DFT results

crystal  case  functional  calculated gap between filled and empty levels [eV]
spinel CdCr2Se4  neutral Cd antisite on the Cr site (CdCr), calculated in a cell of 28 atoms  LDA  0.000